Relaxed structures from a DFT study of these cases:
- an O vacancy with 2 N in place of 2 O beside it near the interface of amorphous ZrO2 on amorphous Al2O3
- an O vacancy near the interface of amorphous ZrO2 on amorphous Al2O3

They can include metastable forms and reference structures, such as a clean host or a free molecule. Learned potentials proposed many of the starting structures, and made any amorphous part.

A periodic cell (Al52N2O155Zr40, charge +2), relaxed in r2SCAN:
249
Lattice="11 0 0 0 11 0 0 0 23.5601" pbc="T T T"
O 6.531 2.689 0.007
O 0.626 4.515 0.118
Zr 10.935 6.558 0.111
Al 3.184 7.12 0.091
O 7.071 7.558 0.073
Zr 4.552 2.263 0.449
Zr 1.069 9.461 0.367
O 9.539 3.147 0.531
O 2.269 0.155 0.585
O 3.595 5.391 0.572
Zr 8.108 1.803 0.849
O 10.072 8.293 1.026
Zr 8.078 9.02 1.082
Zr 4.479 9.958 1.059
O 1.605 7.516 1.277
O 4.334 7.733 1.403
O 7.354 5.258 1.454
O 8.598 10.959 1.464
O 0.779 1.922 1.648
O 6.302 9.825 1.802
Zr 5.226 5.743 1.867
O 4.325 1.07 2.019
O 4.951 3.669 2.025
Zr 10.971 3.801 2.116
O 10.172 5.869 2.068
O 0.753 9.748 2.402
O 6.955 1.61 2.641
Zr 2.045 0.579 2.743
O 3.312 9.851 2.695
Zr 10.593 7.998 3.018
O 1.59 4.29 3.055
O 8.505 8.912 3.136
Zr 2.886 7.912 3.208
Zr 8.211 5.322 3.29
O 3.869 6.126 3.384
O 6.579 6.7 3.366
O 9.427 3.582 3.489
Zr 7.375 10.755 3.513
Zr 5.163 2.377 3.603
O 1.174 6.955 3.944
O 3.241 1.625 4.082
O 9.07 0.69 4.189
O 6.891 3.886 4.169
O 9.341 6.863 4.343
O 6.012 9.494 4.448
O 0.957 0.682 4.46
Zr 2.604 4.976 4.583
O 4.359 3.896 4.751
Zr 8.345 2.476 4.945
Zr 7.43 7.872 4.854
O 10.867 8.889 4.957
O 6.492 1.367 5.143
O 3.321 8.39 5.086
Zr 10.371 10.767 5.525
O 1.782 3.361 5.619
O 8.391 9.664 5.645
O 7.463 5.881 5.686
Zr 2.337 1.367 5.92
Zr 10.928 7.043 5.923
Zr 5.737 4.733 6.06
Zr 4.718 9.374 6.085
O 4.158 0.363 6.165
O 10.246 5.056 6.189
O 1.664 5.909 6.248
O 10.026 1.838 6.288
O 4.22 5.986 6.537
O 6.461 8.204 6.624
O 7.734 3.345 6.679
O 1.316 10.789 6.735
Zr 0.756 4.059 7.201
Zr 5.777 1.323 7.341
O 4.911 3.212 7.287
O 9.306 7.24 7.294
Zr 8.49 5.177 7.396
Zr 7.802 9.525 7.568
O 9.938 10.321 7.602
O 7.787 0.648 7.727
Zr 2.891 6.842 7.824
O 0.737 7.912 7.764
O 5.807 10.261 7.812
O 1.653 2.276 7.906
O 3.504 8.794 7.881
O 6.512 5.172 8.076
Zr 9.514 1.525 8.236
O 10.009 3.637 8.331
Zr 0.859 9.927 8.445
O 1.402 5.4 8.625
O 4.058 0.906 8.706
O 6.247 2.168 9.225
Zr 5.265 4.074 9.207
Zr 10.149 7.38 9.277
O 8.921 5.691 9.389
O 4.046 5.851 9.384
O 8.488 8.64 9.399
O 10.955 0.657 9.51
Zr 4.375 9.977 9.484
O 5.583 8.277 9.637
Zr 2.505 1.738 9.69
O 2.283 10.443 9.842
O 3.318 3.567 9.997
O 9.043 2.236 10.186
O 2.346 7.402 10.197
O 0.116 8.886 10.181
Zr 9.792 4.167 10.392
Zr 2.187 5.315 10.516
O 0.8 3.675 10.641
O 6.176 10.56 10.614
Zr 7.142 8.735 10.941
O 10.872 6.141 11.001
Zr 6.211 1.489 11.09
O 6.102 3.88 11.052
Zr 4.555 7.203 11.064
Zr 10.199 0.849 11.436
O 4.203 1.344 11.371
O 3.802 9.125 11.423
O 1.627 1.445 11.589
Zr 1.717 9.037 11.558
N 6.294 7.157 12.001
O 8.241 0.604 12.091
O 8.697 4.245 12.141
O 3.282 5.909 12.236
Al 1.123 3.039 12.295
O 0.03 10.267 12.376
Al 6.987 4.015 12.52
N 7.577 7.476 12.495
O 10.518 2.438 12.701
Al 3.045 1.207 12.762
Al 0.046 6.341 12.779
O 1.332 7.532 12.997
O 6.559 2.329 13.061
O 0.679 4.667 13.1
O 2.268 10.532 13.357
O 2.424 2.878 13.499
Al 9.777 4.077 13.659
Al 8.189 1.235 13.768
O 9.62 5.985 13.811
O 4.368 0.707 13.912
Al 3.001 6.687 13.86
O 6.794 4.959 13.952
Al 7.842 6.424 14.008
Al 0.506 10.674 14.075
O 3.715 8.33 14.22
O 9.668 0.392 14.422
Al 5.628 1.735 14.481
O 8.791 2.785 14.457
Al 3.687 10.104 14.485
O 4.543 6.087 14.732
Al 1.648 4.059 14.788
O 6.992 0.741 14.988
O 0.855 1.194 15.107
O 2.066 5.803 15.166
O 6.879 7.36 15.22
Al 10.261 2.063 15.262
O 10.832 3.868 15.307
Al 5.615 4.867 15.313
Al 5.062 7.756 15.337
O 0.057 9.513 15.324
O 5.254 3.102 15.511
O 5.263 9.63 15.706
O 2.964 10.755 15.967
O 8.381 5.373 16.069
O 8.166 9.525 16.061
Al 9.658 10.532 16.095
Al 2.196 1.327 16.247
O 2.359 3.159 16.168
Al 6.701 10.609 16.329
Al 8.137 7.759 16.439
O 9.869 7.28 16.512
Al 10.108 5.343 16.57
O 9.688 1.289 16.74
Al 0.1 8.503 16.755
Al 2.24 6.246 16.947
O 5.267 0.802 17
O 4.325 7.539 16.965
O 5.883 5.024 17.106
Al 5.486 2.524 17.241
Al 4.208 10.323 17.227
O 0.66 5.535 17.405
O 1.645 7.911 17.361
O 7.219 2.896 17.495
Al 7.652 4.694 17.512
O 10.374 9.89 17.674
Al 8.424 1.674 17.842
O 7.6 0.125 17.918
O 2.537 1.529 17.948
O 7.264 7.447 17.925
Al 2.559 3.382 17.955
O 3.175 5.186 18.023
O 9.585 4.411 18.116
Al 5.516 7.791 18.201
O 5.514 9.559 18.373
O 4.41 3.175 18.527
O 2.908 10.098 18.455
Al 4.888 5.028 18.626
Al 2.081 8.659 18.905
O 1.155 3.57 19.068
Al 0.126 5.053 19.125
O 7.572 5.164 19.239
Al 6.925 10.207 19.271
Al 10.636 10.468 19.332
O 8.995 2.15 19.393
Al 2.603 0.535 19.514
O 5.197 6.624 19.454
Al 7.924 6.988 19.599
O 0.786 0.71 19.739
O 9.651 6.888 19.694
Al 8.771 3.932 19.812
O 0.571 9.028 19.758
O 1.083 6.292 20.063
O 7.541 8.793 20.069
O 2.971 7.977 20.222
Al 0.911 2.398 20.387
O 5.295 4.42 20.433
O 6.629 0.517 20.456
O 2.677 2.054 20.48
O 9.348 10.85 20.466
Al 3.917 3.243 20.623
Al 10.948 7.59 20.569
O 10.28 4.241 20.71
Al 8.19 1.4 20.805
O 3.681 10.668 20.82
Al 2.602 6.341 20.998
O 7.823 3.189 21.185
Al 5.551 6.045 21.217
O 2.91 4.56 21.332
O 7.201 6.763 21.297
Al 5.194 0.301 21.541
Al 3.88 8.903 21.454
O 4.974 2.268 21.678
Al 7.128 8.495 21.833
O 5.564 9.357 21.847
Al 6.304 3.482 21.936
O 4.21 6.963 21.98
O 0.359 2.425 22.099
Al 9.528 10.672 22.219
O 0.02 8.098 22.271
O 8.519 1.081 22.517
Al 10.236 3.858 22.535
O 1.839 6.352 22.633
O 8.422 9.407 22.634
O 6.109 5.069 22.708
O 9.309 5.53 22.879
O 0.057 10.96 23.005
Al 2.38 4.541 23.098
O 3.009 8.924 23.08
O 5.054 0.382 23.292
Al 7.595 5.887 23.288
O 2.672 2.776 23.43
Al 1.199 1.52 23.468

A periodic cell (Al52N2O155Zr40, charge +2), relaxed in r2SCAN:
249
Lattice="11 0 0 0 11 0 0 0 23.5601" pbc="T T T"
O 7.104 7.546 0.011
O 0.67 4.516 0.121
Zr 10.974 6.558 0.116
Al 3.246 7.123 0.095
Zr 1.107 9.473 0.337
Zr 4.598 2.236 0.45
O 9.583 3.145 0.535
O 2.314 0.153 0.569
O 3.653 5.397 0.579
Zr 8.143 1.807 0.813
O 10.061 8.288 0.992
Zr 8.076 9.01 1.039
Zr 4.473 9.956 1.068
O 1.615 7.553 1.3
O 7.399 5.269 1.437
O 4.368 7.73 1.425
O 8.603 10.959 1.435
O 0.819 1.923 1.647
O 6.309 9.8 1.783
Zr 5.28 5.707 1.886
O 4.339 1.038 2.023
O 4.994 3.644 2.019
Zr 0.015 3.802 2.132
O 10.2 5.858 2.058
O 0.706 9.841 2.329
O 6.97 1.62 2.595
O 3.289 9.826 2.707
Zr 2.05 0.579 2.763
O 1.657 4.301 3.018
Zr 10.61 8.101 2.976
O 8.526 8.945 3.111
Zr 2.962 7.879 3.239
Zr 8.305 5.377 3.268
O 3.93 6.098 3.399
O 6.641 6.698 3.375
Zr 7.401 10.783 3.443
Zr 5.181 2.325 3.614
O 9.511 3.62 3.553
O 1.194 7.02 3.927
O 3.269 1.595 4.117
O 6.989 3.965 4.169
O 9.031 0.682 4.271
O 9.417 6.92 4.339
O 0.972 0.688 4.483
O 6.083 9.589 4.482
Zr 2.709 4.856 4.587
O 4.455 3.859 4.723
Zr 7.467 7.914 4.878
O 10.948 8.993 4.863
Zr 8.373 2.528 5.005
O 6.482 1.474 5.147
O 3.405 8.354 5.128
O 1.727 3.333 5.609
Zr 10.392 10.788 5.562
O 7.554 6.01 5.778
Zr 0.143 7.11 5.79
O 8.529 9.505 5.757
Zr 2.33 1.364 5.985
Zr 5.887 4.757 5.987
O 1.713 5.826 6.13
Zr 4.766 9.403 6.139
O 4.174 0.382 6.261
O 10.062 1.95 6.291
O 10.231 5.419 6.521
O 4.236 5.892 6.479
O 6.445 8.258 6.64
O 7.775 3.497 6.692
O 1.308 10.811 6.81
O 4.922 3.217 7.173
Zr 0.735 4.095 7.226
Zr 5.799 1.348 7.39
O 1.025 7.976 7.411
O 7.804 0.716 7.602
Zr 8.471 5.295 7.635
O 9.942 10.377 7.614
Zr 2.909 6.831 7.694
Zr 7.842 9.479 7.67
O 1.655 2.336 7.902
O 3.712 8.709 7.946
O 5.838 10.303 7.927
O 6.441 5.271 8.022
O 8.87 7.503 8.078
Zr 9.523 1.546 8.232
O 10.012 3.672 8.436
Zr 0.754 9.761 8.448
O 1.613 5.351 8.557
O 4 0.96 8.846
Zr 5.109 4.146 9
O 6.208 2.353 9.205
O 4.126 6.011 9.384
O 0.069 0.718 9.454
Zr 4.345 10.017 9.495
Zr 2.319 1.735 9.747
O 8.632 5.481 9.7
O 8.517 9.545 9.742
O 3.256 3.624 9.845
O 2.217 10.33 9.825
O 5.877 8.52 9.987
Zr 9.36 7.427 10.074
O 0.015 8.682 10.11
O 8.96 2.067 10.165
O 2.272 7.357 10.216
Zr 2.174 5.321 10.53
Zr 9.721 3.952 10.601
O 0.835 3.665 10.665
O 5.803 10.932 10.778
O 5.74 4.071 11.045
Zr 4.656 7.23 10.966
Zr 5.725 1.904 11.124
O 10.689 6.079 11.127
Zr 7.279 9.646 11.202
Zr 10.259 0.709 11.347
O 3.81 1.616 11.442
O 3.778 9.021 11.401
Zr 1.653 8.885 11.517
O 1.394 1.341 11.668
N 7.864 7.68 11.801
N 6.609 6.755 11.969
Al 6.829 4.875 12.085
O 8.314 0.175 12.157
O 8.481 4.318 12.179
O 3.465 5.97 12.184
O 0.001 10.083 12.346
O 10.289 2.439 12.372
Al 0.956 3.034 12.362
Al 2.838 1.17 12.86
O 6.594 2.097 12.94
Al 10.981 6.209 12.88
O 1.323 7.409 13.005
O 0.855 4.695 13.135
O 2.211 10.463 13.373
Al 7.715 6.864 13.517
O 2.275 2.773 13.551
Al 8.178 1.193 13.665
O 9.387 6.144 13.756
Al 3 6.653 13.808
O 4.313 0.659 13.857
O 6.898 4.933 13.934
Al 0.457 10.597 14.04
Al 8.656 4.418 14.154
O 3.73 8.302 14.181
O 9.709 0.395 14.36
Al 5.644 1.647 14.373
O 8.761 2.703 14.457
Al 3.647 10.07 14.466
O 4.631 6.069 14.634
Al 1.63 4.054 14.796
O 7.001 0.666 14.93
O 6.963 7.468 14.994
O 0.848 1.137 15.106
Al 10.277 2.104 15.217
Al 5.634 4.803 15.236
O 2.154 5.788 15.192
Al 5.067 7.733 15.285
O 0.028 9.441 15.301
O 5.309 3.037 15.415
O 10.901 3.838 15.429
O 5.279 9.577 15.695
O 8.529 4.979 15.938
O 8.211 9.537 16
O 2.975 10.732 15.962
Al 9.706 10.541 16.061
Al 2.197 1.313 16.234
O 2.423 3.137 16.152
Al 8.177 7.791 16.307
Al 6.718 10.586 16.293
O 9.848 7.165 16.471
Al 10.23 5.187 16.581
O 9.705 1.275 16.697
Al 0.076 8.424 16.739
O 4.343 7.455 16.907
O 5.295 0.752 16.968
O 5.953 4.994 17.013
Al 2.32 6.249 16.954
Al 5.511 2.472 17.159
Al 4.22 10.305 17.21
O 1.657 7.906 17.346
O 0.728 5.547 17.443
O 7.237 2.829 17.459
Al 7.7 4.595 17.452
O 10.386 9.85 17.651
Al 8.448 1.621 17.813
O 7.292 7.393 17.776
O 7.618 0.077 17.887
O 2.56 1.508 17.938
Al 2.612 3.365 17.937
O 3.233 5.171 18.035
O 9.639 4.395 18.136
Al 5.547 7.749 18.132
O 5.523 9.509 18.341
O 4.474 3.149 18.441
O 2.933 10.079 18.449
Al 4.959 4.978 18.58
Al 2.089 8.648 18.893
O 1.206 3.562 19.066
Al 0.174 5.044 19.14
O 7.586 5.12 19.162
Al 6.926 10.177 19.238
Al 10.657 10.449 19.305
O 9.02 2.122 19.356
O 5.275 6.592 19.396
Al 2.628 0.522 19.5
Al 7.946 6.952 19.512
O 0.807 0.694 19.729
O 9.675 6.855 19.663
Al 8.805 3.907 19.787
O 0.583 9.009 19.75
O 7.579 8.751 19.981
O 1.098 6.273 20.107
O 2.998 7.954 20.198
O 6.649 0.493 20.425
Al 0.937 2.387 20.376
O 5.296 4.398 20.405
O 9.37 10.832 20.441
O 2.707 2.042 20.466
Al 10.952 7.573 20.564
Al 3.921 3.241 20.661
O 10.307 4.2 20.707
Al 8.21 1.379 20.767
O 3.7 10.655 20.813
Al 2.629 6.334 21.011
O 7.827 3.165 21.132
Al 5.593 6.03 21.175
O 7.246 6.737 21.23
O 2.928 4.555 21.362
Al 3.92 8.884 21.423
Al 5.224 0.275 21.526
O 4.995 2.252 21.68
Al 7.174 8.468 21.765
O 5.613 9.338 21.765
Al 6.329 3.465 21.91
O 4.254 6.95 21.951
O 0.416 2.423 22.101
Al 9.559 10.669 22.193
O 0.048 8.089 22.262
O 8.559 1.087 22.483
Al 10.291 3.853 22.538
O 8.434 9.413 22.593
O 6.158 5.058 22.664
O 1.891 6.366 22.662
O 9.357 5.522 22.864
O 0.087 10.961 22.981
Al 2.425 4.544 23.126
O 3.073 8.916 23.073
O 5.1 0.349 23.283
Al 7.636 5.869 23.266
O 2.725 2.777 23.445
Al 1.248 1.523 23.469
O 6.565 2.688 23.542

A periodic cell (Al52N2O155Zr40, charge +4, net moment 2 μB), relaxed in r2SCAN:
249
Lattice="11 0 0 0 11 0 0 0 23.5601" pbc="T T T"
Al 3.445 7.104 0.016
O 0.68 4.51 0.108
Zr 10.991 6.547 0.168
Zr 1.08 9.453 0.346
Zr 4.607 2.228 0.434
O 9.583 3.085 0.496
O 3.787 5.385 0.546
O 6.933 7.217 0.518
O 2.299 0.116 0.552
Zr 8.096 1.76 0.806
O 9.93 8.203 1.023
Zr 7.942 8.883 1.069
Zr 4.412 9.995 1.097
O 8.51 10.885 1.371
O 7.417 4.968 1.547
O 1.394 7.596 1.46
O 4.285 7.746 1.495
O 0.808 1.899 1.611
O 6.223 9.787 1.827
Zr 5.374 5.759 1.896
O 4.283 1.032 2.002
O 4.97 3.649 2.037
Zr 10.952 3.733 2.08
O 10.164 5.772 2.097
O 0.622 9.896 2.327
O 6.913 1.596 2.535
Zr 2.028 0.583 2.731
O 3.234 9.814 2.805
O 1.661 4.254 2.891
Zr 10.654 8.079 2.957
O 8.453 8.917 3.121
Zr 8.34 5.319 3.302
Zr 2.972 7.868 3.336
O 3.948 6.099 3.433
O 6.678 6.667 3.379
O 9.48 3.555 3.525
Zr 7.361 10.761 3.456
Zr 5.196 2.361 3.587
O 1.22 7.001 3.979
O 9.09 0.694 4.051
O 3.321 1.571 4.119
O 6.925 3.89 4.17
O 0.951 0.79 4.409
Zr 2.608 4.855 4.449
O 9.415 6.927 4.358
O 5.97 9.509 4.479
O 4.405 3.894 4.801
Zr 7.479 7.897 4.845
Zr 8.339 2.438 4.911
O 10.931 8.95 4.913
O 6.543 1.335 5.023
O 3.458 8.166 5.374
Zr 10.384 10.823 5.415
O 1.677 3.356 5.552
O 8.405 9.724 5.61
O 7.52 5.955 5.741
Zr 2.382 1.431 5.91
Zr 10.995 7.124 5.902
Zr 5.973 4.589 6.002
O 1.778 5.902 6.125
O 9.947 1.82 6.192
Zr 4.808 9.445 6.154
O 10.341 5.189 6.28
O 4.203 0.451 6.444
O 7.766 3.474 6.621
O 6.478 8.258 6.641
O 1.337 10.858 6.629
O 4.433 5.704 7.045
Zr 0.843 4.085 7.231
O 5.029 3.203 7.28
O 9.261 7.449 7.379
Zr 8.614 5.293 7.46
Zr 7.852 9.552 7.545
Zr 2.942 6.858 7.581
O 9.994 10.412 7.56
Zr 5.706 1.354 7.694
O 0.795 7.986 7.727
O 7.696 0.687 7.799
O 1.886 2.321 7.865
O 3.434 8.839 8.005
O 5.799 10.169 8.04
Zr 9.555 1.462 8.143
O 10.069 3.534 8.282
O 6.757 5.233 8.252
Zr 1.013 9.998 8.357
O 1.641 5.421 8.52
Zr 5.055 4.48 8.991
O 4.251 0.957 9.199
O 0.17 0.897 9.421
O 9.488 5.696 9.371
Zr 10.156 7.61 9.366
O 6.116 2.691 9.501
O 8.441 8.988 9.494
O 3.829 6.299 9.575
Zr 4.303 9.815 9.598
Zr 2.219 1.816 9.853
O 3.347 3.66 9.906
O 2.302 10.535 9.909
O 8.904 2.028 10.017
O 10.992 9.36 10.044
O 5.797 8.34 10.186
O 0.864 3.479 10.377
Zr 9.658 3.846 10.361
Zr 2.036 5.287 10.537
O 1.013 7.137 10.496
Zr 5.358 1.669 11.004
O 5.745 10.735 10.963
Zr 7.324 9.509 11.064
O 5.552 5.007 11.166
O 3.472 8.667 11.227
Zr 4.73 6.97 11.27
Zr 10.199 0.729 11.373
O 8.153 4.807 11.542
O 9.559 7.365 11.539
O 3.501 1.711 11.626
Zr 1.413 8.97 11.558
O 8.224 0.173 11.877
O 1.116 1.454 11.891
O 10.003 2.751 12.126
O 0.426 5.041 12.092
Al 0.696 3.242 12.232
Al 6.665 4.165 12.232
O 3.105 6.056 12.194
Al 8.303 6.4 12.269
O 10.851 10.061 12.4
O 6.656 2.409 12.454
Al 10.791 6.573 12.646
N 6.812 7.552 12.55
Al 2.526 1.349 13.086
N 6.903 8.711 13.07
O 1.116 7.571 13.18
Al 8.012 1.352 13.386
O 2.051 10.477 13.354
O 1.943 3.219 13.493
O 9.357 5.969 13.639
O 9.754 0.798 13.81
Al 2.681 6.705 13.814
O 6.841 4.845 13.874
O 4.011 0.833 14.027
Al 0.259 10.698 14.055
O 3.498 8.257 14.184
O 6.86 0.384 14.424
O 8.553 2.826 14.417
Al 8.553 4.571 14.451
Al 3.417 10.063 14.46
O 4.461 5.98 14.583
O 0.883 1.28 14.949
Al 6.773 9.552 14.892
Al 5.392 1.252 15
Al 10.17 2.146 15.002
Al 1.537 4.063 15.022
Al 5.559 4.771 15.18
O 1.962 5.8 15.216
O 10.727 3.977 15.315
Al 4.785 7.621 15.288
O 6.564 7.644 15.334
O 5.379 3.007 15.388
O 5.047 9.684 15.404
O 10.806 9.755 15.459
O 8.246 9.319 15.823
O 2.824 10.668 16.019
O 8.375 5.311 16.051
O 2.359 3.108 16.218
Al 8.135 7.505 16.217
Al 2.087 1.263 16.284
O 9.919 7.185 16.394
O 9.677 1.323 16.491
Al 9.341 10.523 16.551
Al 10.202 5.331 16.65
Al 0.033 8.539 16.727
O 5.154 0.955 16.788
O 4.184 7.436 16.94
O 5.839 4.915 17.041
Al 2.268 6.308 17.014
Al 4.284 10.358 17.118
Al 5.517 2.663 17.201
O 1.591 7.968 17.355
O 7.261 2.918 17.529
O 0.702 5.552 17.512
Al 7.621 4.742 17.592
O 7.984 0.09 17.776
Al 8.543 1.751 17.759
O 7.358 7.187 17.787
O 10.297 9.762 17.852
O 2.456 1.491 17.968
Al 2.546 3.337 18.014
Al 5.595 7.713 18.011
O 9.547 4.431 18.102
O 3.149 5.165 18.057
O 5.612 9.496 18.078
O 4.4 3.154 18.501
O 3.064 10.091 18.462
Al 4.842 5.015 18.628
Al 2.151 8.688 18.889
Al 6.986 10.242 18.926
O 1.113 3.555 19.092
Al 0.137 5.082 19.226
O 9.142 2.092 19.342
O 7.591 5.134 19.329
O 5.277 6.629 19.344
Al 2.635 0.513 19.517
Al 8.021 6.968 19.52
Al 10.667 10.396 19.466
O 9.755 6.851 19.662
O 7.676 8.851 19.727
O 0.82 0.651 19.779
Al 8.798 3.859 19.811
O 0.678 9.007 19.837
O 6.651 0.461 20.234
O 1.122 6.245 20.2
O 3.023 7.941 20.204
O 2.695 2.065 20.447
Al 0.919 2.348 20.38
O 5.255 4.446 20.399
Al 0.014 7.574 20.613
O 9.391 10.79 20.583
Al 8.232 1.292 20.715
Al 3.915 3.252 20.665
O 10.257 4.248 20.733
O 3.668 10.682 20.843
O 7.812 3.045 21.066
Al 5.7 6.073 21.138
Al 2.666 6.334 21.059
O 7.244 6.966 21.205
O 2.927 4.557 21.401
Al 7.199 8.699 21.424
Al 3.915 8.923 21.406
Al 5.245 0.294 21.463
O 5.021 2.232 21.619
O 5.621 9.392 21.645
Al 6.356 3.439 21.866
O 4.333 6.955 21.936
O 0.391 2.403 22.089
O 0.067 8.084 22.319
Al 9.452 10.615 22.347
O 8.38 0.996 22.482
Al 10.3 3.854 22.537
O 6.337 5.056 22.543
O 8.34 9.272 22.614
O 1.97 6.405 22.759
O 9.358 5.507 22.926
O 3.111 8.894 23.09
O 0.013 10.945 23.056
Al 2.461 4.547 23.167
O 5.089 0.328 23.253
Al 1.23 1.502 23.447
O 2.728 2.762 23.441
O 6.542 2.709 23.522
Al 7.68 5.728 23.467
